First-principles data

| crystal | symmetry | method | remark | mass density [g/cm^3] | experiment |
|---|---|---|---|---|---|
| In2SiF8 | C2/m, no. 12 | r2SCAN+rVV10 | - | 4.30 | - |
| HfVSn | P4/nmm | DFT (r2SCAN) | elastically unstable | 9.89 | - |
| Ag2Bi2O2SeS | P4mm, no. 99 | DFT (r2SCAN) | - | 8.73 | - |
| EuMn4Al8 | I4/mmm, no. 139 | DFT (r2SCAN) | - | 4.70 | - |
| AlTa3N4 | Pm-3m, no. 221 | DFT (r2SCAN) | elastically unstable | 12.6 | - |
| NiPdSb | P4/nmm | DFT (r2SCAN) | elastically unstable | 9.75 | - |
| La2MnPt3Sb4 | P-4m2, no. 115 | DFT (r2SCAN) | - | 10.1 | - |
| CdMo6Se8 | R-3, no. 148 | DFT (r2SCAN) | - | 6.95 | - |
| Rh2PtAl3 | P4/mmm, no. 123 | DFT (r2SCAN) | elastically unstable | 9.79 | - |
| ScIr2Al2 | P4/mbm, no. 127 | DFT (r2SCAN) | - | 10.5 | - |
| VMnFe2 | F-43m, no. 216 | DFT (r2SCAN) | - | 7.34 | - |
| Sr2LaRh4Sn3 | P-4m2, no. 115 | DFT (r2SCAN) | - | 7.63 | - |
| La3SnO6 | Cmc21 | DFT (r2SCAN) | - | 6.36 | - |
| ZnPdF4 | I-4, no. 82 | DFT (r2SCAN) | elastically unstable | 5.15 | - |
| Sr2Au3GaSn4 | P-4m2, no. 115 | DFT (r2SCAN) | - | 8.67 | - |
| Hf3Mn2Zn | P4/mmm, no. 123 | DFT (r2SCAN) | - | 11.2 | - |
| Cu2NiGeO4 | Fmm2, no. 42 | r2SCAN+U | - | 5.78 | - |
| Sn2OF2 | P42/nmc | DFT (r2SCAN) | - | 5.61 | Sn2OF2 (C2/m): density 5.11 g/cm³ (single crystal, measured density) |
| RhPtIn2 | P4/mmm, no. 123 | DFT (r2SCAN) | elastically unstable | 12.8 | - |
| CaGa4 | I4/mmm, no. 139 | DFT (r2SCAN) | - | 5.34 | - |
| RbLi2(BH4)3 | P6222, no. 180 | DFT (r2SCAN) | - | 1.33 | - |
| Zr6In2N | Fm-3m, no. 225 | DFT (r2SCAN) | - | 7.19 | - |
| CsHS2O6F2 | C2/c, no. 15 | DFT (r2SCAN) | - | 2.88 | - |
| NpB2C | R-3m, no. 166 | DFT (r2SCAN) | - | 9.88 | - |